Calculated properties

1. AgMgInF6 (P42nm), p-type transport: r2SCAN with spin–orbit coupling (remark: The holes are so heavy that they may hop rather than move in bands, which the calculation assumes) Seebeck coefficient at 600 K (doping 1e+18 per cm³) 834 μV/K, Seebeck coefficient at 600 K (doping 1e+19 per cm³) 635 μV/K, Seebeck coefficient at 600 K (doping 1e+20 per cm³) 436 μV/K, Seebeck coefficient at 600 K (doping 1e+21 per cm³) 234 μV/K
2. YIG (Ia-3d): r2SCAN+U and HSE06 electronic permittivity 4.60, ionic permittivity 11.3, refractive index 2.15, birefringence 0.000, reflectance below the gap 0.133, electronic polarisability 31.0 Å³ per formula unit; vs measured: electronic permittivity = 4.84 (garnet), refractive index = 2.22 (single crystal, at 1153 nm)
3. Ag5PS4Cl2 (Amm2), n-type conduction: HSE06 with spin–orbit coupling highest power factor over relaxation time (300 K) 2.1 ×10¹⁰ W/(m K² s), highest power factor over relaxation time (600 K) 5.8 ×10¹⁰ W/(m K² s), highest power factor over relaxation time (900 K) 10 ×10¹⁰ W/(m K² s)
4. Cd2P3Cl (C2/c), temperature: 600 K: r2SCAN lattice thermal conductivity within one 100 nm grain (a) 0.80 W/(m K), lattice thermal conductivity within one 100 nm grain (b) 0.59 W/(m K), lattice thermal conductivity within one 100 nm grain (c) 0.92 W/(m K)
5. CaCuBi (P63/mmc), p-type transport: r2SCAN with spin–orbit coupling (remark: The undoped crystal's own electrons and holes change the coefficient by 10 μV/K or more up to 10²⁰ per cm³ at 300 K, up to 10²⁰ at 600 K and up to 10²⁰ at 900 K, and the second set's often at heavier doping and lower temperature too. Those values, of which some even have their sign reversed, hang on the overlap, and on giving electrons and holes the same relaxation time. r2SCAN can close a real gap) highest power factor over relaxation time (300 K) 1.2 ×10¹⁰ W/(m K² s), highest power factor over relaxation time (600 K) 4.2 ×10¹⁰ W/(m K² s), highest power factor over relaxation time (900 K) 8.8 ×10¹⁰ W/(m K² s)
6. BaSnGe3O9 (P-6c2): r2SCAN (remark: signs depend on the cell's orientation) piezoelectric strain coefficient (d22) 0.6 pC/N
7. Y2TeO6 (P212121), p-type transport: HSE06 with spin–orbit coupling (remark: The holes are so heavy that they may hop rather than move in bands, which the calculation assumes) Seebeck coefficient at 900 K (doping 1e+18 per cm³) 859 μV/K, Seebeck coefficient at 900 K (doping 1e+19 per cm³) 661 μV/K, Seebeck coefficient at 900 K (doping 1e+20 per cm³) 462 μV/K, Seebeck coefficient at 900 K (doping 1e+21 per cm³) 262 μV/K
8. Nb8Ge (Fmmm): r2SCAN phonon energy below which half of the resistivity at 77 K lies 12 meV